- Ru-substituting Al at the [001] symmetric tilt Σ5 (210) grain boundary in CsCl-type RuAl, a single antisite in a boundary cell of area 1.19 nm²: RPBE (remark: not checked against measurements) segregation energy at the most stable site, relative to a substitutional site in bulk RuAl (negative = favorable segregation) -1.57 eV
- Mn on the Al site at the coincidence interface between RuAl(110) and Ti-terminated TiN(111), 1 solute per 1.64 nm², 13:21 surface unit cell match, twist angle 11.3°, TiN strain 1.7% and -1.2%: DFT (r2SCAN) (remark: not checked against measurements; an idealized interface, with no sites tried inside the TiN) segregation energy at the most stable site, relative to a substitutional site in bulk RuAl (negative = favorable segregation) -0.05 eV
- Mn substituting for Ru at the metastable form of the coincidence interface of RuAl(110) with O-terminated α-quartz SiO2(0001), solute on an Ru site, 0.7 Å from the interface, 1.26 nm²/solute, 10:6 matched surface cells, rotated 0°, SiO₂ strained by 1.1%/-1%: DFT (r2SCAN) (remark: not checked against measurements; an idealized interface, with no sites tried inside the SiO2; the partner has distorted; the clean interface may be only metastable; the host has moments that may be an artifact; the interface was relaxed in a higher electronic state) solute segregation energy, referenced to a substitutional site in bulk RuAl (negative values favour segregation) -0.88 eV
- Ru substituting for Al at the coincidence interface of RuAl(110) with Si-terminated 3C-SiC(111), antisite areal density 1/1.64 nm⁻², 13:20 coincidence-site supercell, twisted by 16.1°, with 0.8% and -1.3% strain on SiC: DFT (r2SCAN) (remark: not checked against measurements; an idealized interface, with no sites tried inside the SiC; the host has moments that may be an artifact) segregation energy at the most stable site, relative to a substitutional site in bulk RuAl (negative = favorable segregation) -0.56 eV
- P occupying Ru sites at the coincidence-lattice interface of RuAl(110) against Ta-terminated TaN(0001) (WC structure), 1 solute per 1.51 nm², 6:10 surface unit cell match, twist angle 24.7°, TaN strain 1.6% and -0.5%: DFT (r2SCAN) (remark: not checked against measurements; an idealized interface, with no sites tried inside the TaN; a lower, rearranged form isn't counted) segregation energy at the most stable site, relative to a substitutional site in bulk RuAl (negative = favorable segregation) -0.89 eV